Calculated properties

Ca2ZrPbO6 [P4/mmm, No. 123] / DFT-PBE / elastic constant C33: 269.3 GPa / elastic constant C44: 49.09 GPa / Poisson's ratio (Hill): 0.294 / longitudinal sound speed in the polycrystalline material: 6.454 km/s / polycrystalline shear wave velocity: 3.486 km/s / Debye temperature from elastic constants: 473.3 K
ordered In0.5Ga0.5N [P-4m2, No. 115] / DFT-PBEsol / elastic constant C33: 220.1 GPa / elastic constant C44: 105.0 GPa / Poisson's ratio (Hill): 0.298 / HV (empirical estimate): 11.16 GPa / longitudinal sound speed in the polycrystalline material: 6.228 km/s / polycrystalline shear wave velocity: 3.340 km/s
Al3NAs2 [I-4m2] / DFT-PBEsol / elastic constant C33: 111.0 GPa / elastic constant C44: 53.33 GPa / Poisson's ratio (Hill): 0.289 / HV (empirical estimate): 7.069 GPa / longitudinal sound speed in the polycrystalline material: 6.416 km/s / polycrystalline shear wave velocity: 3.497 km/s
lonsdaleite (C) [P63/mmc] / DFT-PBEsol / elastic constant C33: 1337 GPa / elastic constant C44: 462.4 GPa